monoclinic ordered VTa0.5Nb0.5O4 (space group #12) by optB88-vdW → net magnetization 0.32 μB/atom